First-principles data

* LiInBr2 in P4/mmm: DFT (PBE) crystallographic density Dx 4.332 g cm⁻³, average nearest-neighbor distance ⟨dNN⟩ 3.246 Å, unit-cell edge length a 3.712 Å, unit cell dimension c 23.50 Å, average In-site bond length (first coordination sphere) 3.563 Å
* In4Ga3N6As in R3m: DFT (PBEsol) crystallographic density Dx 6.479 g cm⁻³, average nearest-neighbor distance ⟨dNN⟩ 2.070 Å, unit-cell edge length a 3.314 Å, unit cell dimension c 66.90 Å, average distance from the N site to its 4 nearest neighbors 2.062 Å
* In3As2Sb in Cm: r2SCAN meta-GGA crystallographic density Dx 5.561 g cm⁻³, average nearest-neighbor distance ⟨dNN⟩ 2.678 Å, unit-cell edge length a 14.67 Å, unit-cell parameter b 4.428 Å, unit cell dimension c 12.51 Å, lattice angle β of the conventional cell 115.1 °
* Hf2Fe4InAs in R-3m: DFT (PBE) crystallographic density Dx 11.19 g cm⁻³, average nearest-neighbor distance ⟨dNN⟩ 2.555 Å, unit-cell edge length a 4.336 Å, unit cell dimension c 21.05 Å, average distance from the Hf site to its 14 nearest neighbors 2.824 Å
* α-KBH4 in F-43m, +1% uniaxial strain parallel to [110]: DFT (PBE) crystallographic density Dx 1.181 g cm⁻³, average nearest-neighbor distance ⟨dNN⟩ 1.496 Å, minimum distance from B to its nearest neighbors 1.230 Å, longest B bond length in the first coordination shell 1.230 Å, average transverse strain -0.254 % [lab value: unstrained KBH4 (cubic, F-43m): density 1.178 g/cm³]
* rock-salt SnTe, (001) in-plane biaxial strain of -1%: DFT (PBEsol) crystallographic density Dx 6.736 g cm⁻³, average nearest-neighbor distance ⟨dNN⟩ 3.109 Å, minimum distance from Sn to its nearest neighbors 3.109 Å, longest Sn bond length in the first coordination shell 3.142 Å, relative change in the (001) interplanar spacing 0.017 % [lab value: unstrained SnTe (Fm-3m): density 6.5 g/cm³]
* half-Heusler ZrCoAs: DFT (PBE) crystallographic density Dx 7.509 g cm⁻³, average nearest-neighbor distance ⟨dNN⟩ 2.528 Å, unit-cell edge length a 5.839 Å, average distance from the As site to its 4 nearest neighbors 2.528 Å
* Ca6BiPbN2 in Fm-3m: r2SCAN meta-GGA crystallographic density Dx 4.856 g cm⁻³, average nearest-neighbor distance ⟨dNN⟩ 2.648 Å, unit-cell edge length a 9.783 Å, average distance from the Pb site to its 12 nearest neighbors 3.459 Å
* PtNiAuZn in F-43m: DFT (PBEsol) crystallographic density Dx 15.49 g cm⁻³, average nearest-neighbor distance ⟨dNN⟩ 2.619 Å, unit-cell edge length a 6.049 Å, average distance from the Pt site to its 8 nearest neighbors 2.619 Å
* Pt2Co2SiSn3 in Pm: DFT (PBEsol) crystallographic density Dx 10.90 g cm⁻³, average nearest-neighbor distance ⟨dNN⟩ 2.490 Å, unit-cell edge length a 5.312 Å, unit-cell parameter b 3.844 Å, unit cell dimension c 6.658 Å, lattice angle β of the conventional cell 90.02 °
* zinc-blende ScN: DFT (PBE) crystallographic density Dx 3.339 g cm⁻³, average nearest-neighbor distance ⟨dNN⟩ 2.120 Å, unit-cell edge length a 4.895 Å, average distance from the Sc site to its 4 nearest neighbors 2.120 Å [lab value: ScN (cubic, Fm-3m): density 4.21 g/cm³ (theoretical density)]
* Ti2CSi in R-3m: DFT (PBEsol) crystallographic density Dx 4.418 g cm⁻³, average nearest-neighbor distance ⟨dNN⟩ 2.250 Å, unit-cell edge length a 3.026 Å, unit cell dimension c 19.31 Å, average distance from the Ti site to its 3 nearest neighbors 2.101 Å
* Pd4Al3Si in R3: r2SCAN meta-GGA crystallographic density Dx 7.802 g cm⁻³, average nearest-neighbor distance ⟨dNN⟩ 2.529 Å, unit-cell edge length a 6.891 Å, unit cell dimension c 8.303 Å, average distance from the Si site to its 13 nearest neighbors 2.779 Å
* SrAu2As2 in P4/nmm: DFT (PBEsol) crystallographic density Dx 9.698 g cm⁻³, average nearest-neighbor distance ⟨dNN⟩ 2.747 Å, unit-cell edge length a 4.514 Å, unit cell dimension c 10.61 Å, average Au-site bond length (first coordination sphere) 2.639 Å
* antifluorite Na2S in Fm-3m, (001) in-plane biaxial strain of -0.8%: DFT (PBE) crystallographic density Dx 1.856 g cm⁻³, average nearest-neighbor distance ⟨dNN⟩ 2.830 Å, minimum distance from Na to its nearest neighbors 2.830 Å, longest Na bond length in the first coordination shell 2.830 Å, relative change in the (001) interplanar spacing 0.470 % [lab value: unstrained Na2S (fluorite, Fm-3m): density 1.86 g/cm³ (pycnometric)]
* InGa5Al2As8 in Cm: DFT (PBEsol) crystallographic density Dx 4.954 g cm⁻³, average nearest-neighbor distance ⟨dNN⟩ 2.461 Å, unit-cell edge length a 27.49 Å, unit-cell parameter b 4.035 Å, unit cell dimension c 6.976 Å, lattice angle β of the conventional cell 104.7 °